{"formula": "pristine iridium (111) substrate", "case": "surface Ir atom (bonded to 9 Ir, and to C of the adsorbate; 0.1 Å above the adsorbate-free surface's top heavy atom; one of 3 alike) beside intact adsorbed Ir(acac)3, coverage 0.63 per nm²", "xc": "r²SCAN ΔSCF on r²SCAN+rVV10 geometries", "remark": "its lab check passed, but had no case like this", "Ir 4f7/2 core-level binding energy relative to EF (calibrated against one experimental peak) [eV]": 60.42, "Ir 4f7/2 binding energy shift relative to the substrate peak [eV]": -0.39, "initial-state component of the Ir 4f7/2 binding energy shift with respect to the substrate line [eV]": -0.52, "ΔBE_final(Ir 4f7/2) vs. substrate peak [eV]": 0.13}